- rock-salt CaTe in Fm-3m, at 1.5 GPa: DFT-r2SCAN enthalpy difference with respect to the NiAs-type structure -43.67 meV/atom